1. amorphous TiO2 surface bearing 4.1 OH groups per nm², reaction O-H* + Ru(tmm)(CO)3 → O-Ru(CO)3(tmm·H)* (Ru(tmm)(CO)3 = tricarbonyl(trimethylenemethane)ruthenium) at a full inhibitor layer of acetylacetone (enol) (bound by Hacac + OH* → C5H7O2* + H2O; 2.0 per nm²), 1.46 nm² supercell: HSE06-D3(BJ)//r²SCAN+rVV10 (remark: not checked against measurements; one patch of a glass that a learned potential made) reaction energy from the separated reactants to the adsorbed products -0.30 eV
2. (0001) face of beta-Si3N4 carrying 6.0 NH2 and 6.0 NH groups per square nanometer, etch step (*N)2SiF2 + COF2(g) → (*N)SiF3 + *N(COF) (COF2 breaking the Si-N back bond; once the site has reacted with 1 HF; the site also has a dative bond to *NH2), 1.50 nm² surface cell: HSE06-D3(BJ)//r²SCAN+rVV10 (remark: not checked against measurements; other bonds change too) reaction energy at the most favourable site found (product relative to separated reactants) -0.64 eV
3. Si27C18O45H54 model of organosilicate glass (SiCOH) with a methyl-to-silicon ratio of 2:3, reaction Si-CH3 + HCl → Si-Cl + CH4 of one molecule with one Si-CH3 bond, at one 1.85 Å Si–C linkage selected for a low-energy final state, target Si bonded to 3 O and 1 C, leaving C to 3 H and 1 Si, with Si–C–X angles of 111°, 111° and 111°: r²SCAN on r²SCAN+rVV10 geometries (remark: the same calculation in r2SCAN+rVV10 missed its lab check on reaction energies; the glass is a bond-switching model) reaction energy (relative to the gas-phase molecule and pristine glass, by-product in the gas phase, negative if exothermic) -1.15 eV
4. Si(CH3)2(CHCH2)* dissociation into Si(CH3)(CHCH2)* and CH3* on Cu(111): r²SCAN+rVV10//rev-vdW-DF2 (remark: not checked against measurements) surface reaction energy ΔE, each adsorbate in its own cell 0.80 eV
5. the reaction cyclo[CH(O)CHCHCHCH]* → (Cp)* + O* on Ru(0001): optB88-vdW//rev-vdW-DF2 (remark: not checked against measurements) surface reaction energy ΔE, each adsorbate in its own cell -1.48 eV
6. surface reaction Al(CH3)2Cl* + Ti(CH3)Cl3* → Al(CH3)2Cl2* + Ti(CH3)Cl2* on the Al-terminated γ-TiAl(110) surface: optB88-vdW//rev-vdW-DF2 (remark: this method puts whole depositions too far uphill) surface reaction energy ΔE, each adsorbate in its own cell 0.37 eV
7. dissociation of adsorbed SiHBr3 into SiHBr2* and Br* on Si-terminated NbSi2(10-12): r²SCAN+rVV10//rev-vdW-DF2 (remark: not checked against measurements) surface reaction energy ΔE, each adsorbate in its own cell -1.33 eV
8. SiH2N(CH3)2* → N(CH3)2* + SiH2* on Ni/Si-terminated NiSi(111): optB88-vdW//rev-vdW-DF2 (remark: not checked against measurements) surface reaction energy ΔE, each adsorbate in its own cell 0.01 eV
9. otherwise H-covered Si(110), reaction SiH2CH3* + H* → SiH2* + CH4(g) (elimination from an adsorbed fragment; the group's CH3 leaves with the other site's H) at two bonded surface atoms (Si-SiH2CH3 and Si-H), 1.25 nm² cell: rev-vdW-DF2//r²SCAN+rVV10 (remark: not checked against measurements) reaction energy (to the separated products, at the best site found) 1.38 eV
10. clean TiN(100), reaction [CH3S]* + Ru(tmm)(CO)3 → [CH3S]Ru(tmm)(CO)2* + CO (Ru(tmm)(CO)3 = tricarbonyl(trimethylenemethane)ruthenium) at a full inhibitor layer of methanethiol (bound by MeSH → CH3S* + ½ H2; 6.2 per nm²), less one molecule per cell,, 1.78 nm² supercell: optB88-vdW//r²SCAN+rVV10 (remark: not checked against measurements) reaction energy from the separated reactants to the adsorbed products 1.20 eV, reaction energy from the separated reactants to the separated products 1.10 eV
11. CH2NH2* dissociation into CH2* and NH2* on W(110): rev-vdW-DF2 (remark: not checked against measurements) surface reaction energy ΔE, each adsorbate in its own cell -1.07 eV
12. Si0.5Ge0.5(100)-(2×1), with one Cl on each dimer atom, etch step (*Ge)SiCl3 + *Ge-Cl → *Ge-*Ge + SiCl4(g), where the two that stay were already bonded before the step (SiCl4 leaving, with a neighbour's Cl; once the site has reacted with 2 HCl), at the Si that starts bonded to Cl at 2.03, Cl at 2.03, Cl at 2.04 and Ge at 2.43 Å, whose 2.43 Å bond breaks, 1.22 nm² cell: HSE06-D3(BJ)//r²SCAN+rVV10 (remark: not checked against measurements; includes the strain of a crowded layer; may include the relief of strain in an etched pit; one random arrangement of the alloy) reaction energy (to the adsorbed products, before desorption) 0.32 eV
13. fluorinated α-Al2O3(0001), with 15.3 F per nm², ligand transfer F* + SiCl3(CH3) → Cl* + SiFCl2(CH3), which hands Cl to a top Al atom (originally bonded to 3 O and 3 F), 1.37 nm² cell: ωB97M-V//r²SCAN+rVV10 (remark: not checked against measurements; a surface atom is also pulled from its site) final-state energy before desorption, relative to the separated reactants 1.59 eV
14. SiN(C(CH3)(NCH3))(CH3)* + H* formation from SiHN(C(CH3)(NCH3))(CH3)* on a (111)-oriented Ir surface: rev-vdW-DF2 (remark: not checked against measurements) surface reaction energy ΔE, each adsorbate in its own cell 0.07 eV
15. α-cristobalite SiO2(101) at a surface fluorine density of 4.9 nm⁻², etch step (*O)SiF3 + *Si-F → *O-*Si + SiF4(g) (SiF4 leaving, with a neighbour's F; once the site has reacted with 2 HF), 1.63 nm² surface cell: RPBE//r²SCAN+rVV10 (remark: not checked against measurements) E_rxn to the adsorbed product state 2.47 eV
16. surface reaction Al(C2H5)Cl_ads → Al(C2H5)_ads + Cl_ads on NiAl(110), Al/Ni termination: optB88-vdW//rev-vdW-DF2 (remark: this method puts whole depositions too far uphill) surface reaction energy ΔE, each adsorbate in its own cell 0.49 eV
17. reaction SiCl3I(a) → SiCl3(a) + I(a) on δ-Ni2Si(100), Ni termination, b < a < c axis convention: optB88-vdW//rev-vdW-DF2 (remark: not checked against measurements) surface reaction energy ΔE, each adsorbate in its own cell -1.58 eV
18. reaction Mo(CH2CHCH2)Cp(CO)2* → Mo(CH2CHCH2)Cp(CO)* + CO* on Mo(110): r²SCAN+rVV10//rev-vdW-DF2 (remark: this method puts whole depositions too far uphill) surface reaction energy ΔE, each adsorbate in its own cell -0.06 eV
19. splitting of CH2CH* into CH2* and CH* on the CoSi2(111) surface with silicon as the outermost layer: rev-vdW-DF2 (remark: not checked against measurements) surface reaction energy ΔE, each adsorbate in its own cell 0.95 eV
20. hydrogenated a-SiCN containing 39 atom % H (Si36N22C28H54 supercell), reaction Si-CH3 + NH3 → Si-NH2 + CH4 of one molecule with one Si-CH3 bond, lowest among the bonds of this kind examined: PBE0-D3(BJ) on r²SCAN+rVV10 geometries (remark: the same calculation in r2SCAN+rVV10 missed its lab check on reaction energies; the glass is a bond-switching model) reaction energy (relative to the gas-phase molecule and pristine glass, by-product in the gas phase, negative if exothermic) -0.94 eV
21. the reaction AlI3* + CoCl2* → AlClI3* + CoCl* on Al/Co-terminated CoAl(110): optB88-vdW//rev-vdW-DF2 (remark: this method puts whole depositions too far uphill; an adsorbate has partly split; the program warned about an electronic state) surface reaction energy ΔE, each adsorbate in its own cell 0.36 eV
22. reaction (MeCp)* + O* → cyclo[C(CH2)CHCHCHCH]* + OH* on Rh(211): RPBE//rev-vdW-DF2 (remark: not checked against measurements) surface reaction energy ΔE, each adsorbate in its own cell -0.14 eV
23. SiHOCH(CH2N(CH3)2)(CH3)* + H* formation from SiH2OCH(CH2N(CH3)2)(CH3)* on a (111)-oriented Ni surface: RPBE//rev-vdW-DF2 (remark: not checked against measurements) surface reaction energy ΔE, each adsorbate in its own cell -0.38 eV
24. Co(0001) with its terrace covered by 1.2 Cl per nm², etch step *CoCl + *Cl → CoCl2(g) (the Co is an adatom, and takes Cl from the terrace), 0.84 nm² surface cell: RPBE//r²SCAN+rVV10 (remark: not checked against measurements; the open-shell product is less sure) reaction energy with the separated products as the final state 2.14 eV, energy to desorb the gaseous product 1.91 eV